Simulation summary

Ga7P2As2Sb3 (P1), Cd substituting for Ga (next to 4 Sb), 1 in 14 | DFT (LDA) (remark: doubtful: it includes the strain energy of another functional's geometry) | substitutional energy: 0.77 eV
Ti6Al2N (P-3m1), Ge substituting for Al, 1 in 6 | PET-MAD-S 1.6 (machine-learned potential) | substitutional energy: -0.54 eV
WAs<sub>2</sub> (C2/m, No. 12), Sb dopant on an As site (8-fold site), site fraction 1/24 | DFT-r2SCAN | substitutional energy: 0.73 eV
CdSn3Te4 (P4/mmm), Sb substituting for Sn (site 1 of 2), 1 in 12 | DFT (LDA) (remark: doubtful: it includes the strain energy of another functional's geometry) | substitutional energy: 0.57 eV
RuI3 (P63/mcm), Fe substituting for Ru, 1 in 6 | PET-OMat-S (machine-learned potential) (remark: doubtful: it includes the strain energy of another functional's geometry) | substitutional energy: -0.20 eV
ferroelectric LiTaO<sub>3</sub> (R3c, No. 161), As dopant on a Li site, site fraction 1/8 | LAK (remark: doubtful: it includes the strain energy of another functional's geometry) | substitutional energy: 6.78 eV
CsRbSnI<sub>6</sub> (F-43m, No. 216), Ga dopant on a Sn site, site fraction 1/4 | SevenNet-0 (machine-learned potential) | substitutional energy: 0.34 eV
InAl3As3Sb (Pm), Be substituting for Al (next to 4 As), 1 in 12 | PET-OMat-S (machine-learned potential) | substitutional energy: 0.88 eV
Zn<sub>3</sub>Mo<sub>2</sub>O<sub>9</sub> (P2<sub>1</sub>/m, No. 11), Cd dopant on a Mo site (site 2 of 2), site fraction 1/4 | DFT-HSE06 (remark: doubtful: it includes the strain energy of another functional's geometry) | substitutional energy: 11.92 eV
RbGaPH (P3m1, No. 156), Cs dopant on a Rb site, site fraction 1/9 | optB88-vdW | substitutional energy: 0.10 eV
ZrMoSe3Te (P3m1), P substituting for Se (site 3 of 3), 1 in 12 | DFT (LDA) (remark: doubtful: it includes the strain energy of another functional's geometry) | substitutional energy: 1.32 eV
SrPd<sub>2</sub>GeP (I4mm, No. 107), Cd dopant on a Pd site, site fraction 1/10 | DFT-r2SCAN | substitutional energy: 1.00 eV
Hf<sub>2</sub>PtAl<sub>2</sub> (P4/mbm, No. 127), Zn dopant on an Al site, site fraction 1/16 | r2SCAN+SOC (remark: doubtful: it includes the strain energy of another functional's geometry) | substitutional energy: 0.71 eV
NbS (P3m1), Ga substituting for Nb, 1 in 18 | r2SCAN+rVV10 | substitutional energy: 2.42 eV
Sr<sub>3</sub>LaTaAl<sub>3</sub>O<sub>12</sub> (Amm2, No. 38), Ga dopant on an Al site (site 2 of 2), site fraction 1/6 | PET-MAD-S 1.6 (machine-learned potential) | substitutional energy: 3.26 eV
D019 Ti3Sn (P63/mmc), Cd substituting for Sn, 1 in 6 | DFT-r2SCAN | substitutional energy: 1.31 eV
Zr<sub>2</sub>AuZn (I4/mmm, No. 139), Mg dopant on a Zn site, site fraction 1/8 | PET-OMAD-S (machine-learned potential) | substitutional energy: 0.53 eV
beta-TaNO (P21/c), Hf substituting for Ta, 1 in 8 | PET-OMat-S (machine-learned potential) | substitutional energy: -0.59 eV
Na<sub>2</sub>ZnGe<sub>2</sub>Se<sub>6</sub> (Fmmm, No. 69), As dopant on a Se site (2-fold site), site fraction 1/24 | MACE-MPA-0 (machine-learned potential) | substitutional energy: 1.09 eV
Nb3Te4 (P63/m), Cl substituting for Te (6-fold site), 1 in 16 | PET-OMAD-S (machine-learned potential) | substitutional energy: 0.26 eV
Y<sub>12</sub>Ni<sub>6</sub>Sn (Im-3, No. 204), Pt dopant on a Ni site, site fraction 1/12 | r2SCAN+rVV10 | substitutional energy: -1.81 eV
BaMnAl<sub>3</sub> (Pm-3m, No. 221), Ca dopant on a Ba site, site fraction 1/8 | DFT (LDA) (remark: doubtful: it includes the strain energy of another functional's geometry) | substitutional energy: 0.08 eV
alpha-V<sub>2</sub>O<sub>5</sub> (Pmmn, No. 59), Sc dopant on a vanadium site, site fraction 1/8 | r2SCAN+D3(BJ)-ATM | substitutional energy: 1.38 eV
SnGe<sub>2</sub>Si<sub>4</sub> (P1, No. 1), As dopant on a Sn site (next to 1 Ge, 1 Si and 2 Sn), site fraction 1/4 | MACE-MPA-0 (machine-learned potential) | substitutional energy: -0.51 eV
SnGe9Si2 (P-4m2), In substituting for Sn, 1 in 4 | DFT-PBEsol | substitutional energy: 0.17 eV
TlSbP<sub>2</sub>S<sub>6</sub> (P2<sub>1</sub>, No. 4), Cd dopant on a Tl site, site fraction 1/4 | AM05 (remark: doubtful: it includes the strain energy of another functional's geometry) | substitutional energy: 1.34 eV
Zr<sub>3</sub>GeO<sub>8</sub> (Fmm2, No. 42), H dopant on an O site (4-fold site), site fraction 1/16 | DFT-r2SCAN | substitutional energy: 5.63 eV
Pb<sub>3</sub>Sn<sub>2</sub>HgSe<sub>6</sub> (P-1, No. 2), Au dopant on a Pb site (site 2 of 2), site fraction 1/9 | DFT-HSE06 (remark: doubtful: it includes the strain energy of another functional's geometry) | substitutional energy: 1.49 eV
Cs<sub>3</sub>LaI<sub>6</sub> (P4<sub>2</sub>/m, No. 84), Se dopant on an I site (5-fold site), site fraction 1/24 | DFT-HSE06 | substitutional energy: 1.91 eV
Mn4CrSe8 (R-3m), Ge substituting for Mn (site 1 of 2), 1 in 8 | DFT-r2SCAN | substitutional energy: 1.87 eV
EuPtGe (P2<sub>1</sub>3, No. 198), La dopant on a Eu site, site fraction 1/8 | DFT-PBEsol | substitutional energy: -0.27 eV
Cd<sub>2</sub>Hg<sub>4</sub>ZnTe<sub>7</sub> (Cm, No. 8), Sb dopant on a Te site (site 4 of 7), site fraction 1/21 | r2SCAN+D4 | substitutional energy: 1.63 eV